{"compound": "monoclinic HfO₂", "space_group": "P2₁/c", "system": "H interstitial adjacent to N replacing O (Hᵢ–N_O), charge -1, spin 1/2, on the O site with 3 Hf at a mean 2.08 Å, about C1 symmetry, nucleus: H with 1 N at 1.03 Å and 2 Hf at 2.39 to 2.48 Å, part of the defect, 2.39 Å from the atom with the most spin", "method": "DD-PBE0 on HSE06 geometries", "remark": "this charge is never the stable one", "A_iso(¹H) [MHz]": 6.58, "electron–nuclear dipolar coupling A_dip of ¹H (A∥ = A_iso + 2A_dip) [MHz]": 1.82, "Voronoi spin population of the atom [electrons]": 0.011}
{"compound": "quartz (SiO₂)", "space_group": "P3₂21", "system": "H interstitial adjacent to Hf replacing Si (Hᵢ–Hf_Si), charge 0, spin 1/2, about C1 symmetry, nucleus: H with 6 O at 2.30 to 2.53 Å and 1 Hf at 2.34 Å, part of the defect and with the most spin", "method": "r2SCAN on HSE06 geometries", "remark": "this charge is never the stable one", "A_iso(¹H) [MHz]": 1394, "electron–nuclear dipolar coupling A_dip of ¹H (A∥ = A_iso + 2A_dip) [MHz]": 5.01, "Voronoi spin population of the atom [electrons]": 0.793}
{"compound": "4H-SiC", "space_group": "P6₃mc", "system": "H interstitial adjacent to a vacant C site (Hᵢ–Va_C), 4H polytype, charge 0, spin 1/2, on the quasi-cubic site of C, about Cs symmetry, nucleus: H with 2 Si at 1.56 to 1.75 Å, part of the defect, 1.75 Å from the atom with the most spin", "method": "hybrid DFT (HSE06)", "A_iso(¹H) [MHz]": -62.0, "electron–nuclear dipolar coupling A_dip of ¹H (A∥ = A_iso + 2A_dip) [MHz]": 21.0, "Voronoi spin population of the atom [electrons]": 0.150, "Ns↑ − Ns↓ in the atom's PAW sphere [electrons]": -0.015, "spin-up minus spin-down p occupation in the atom's PAW sphere [electrons]": 0.011}
{"compound": "alpha-Al₂O₃", "system": "H interstitial adjacent to a H interstitial (Hᵢ–Hᵢ), charge +1, spin 1/2, about C1 symmetry, nucleus: H with 1 O at 1.06 Å and 1 H at 1.14 Å, part of the defect, 1.14 Å from the atom with the most spin", "method": "hybrid DFT (HSE06)", "remark": "this charge is never the stable one", "A_iso(¹H) [MHz]": 47.2, "electron–nuclear dipolar coupling A_dip of ¹H (A∥ = A_iso + 2A_dip) [MHz]": 47.0, "Voronoi spin population of the atom [electrons]": 0.083, "Ns↑ − Ns↓ in the atom's PAW sphere [electrons]": 0.015, "spin-up minus spin-down p occupation in the atom's PAW sphere [electrons]": 0.024}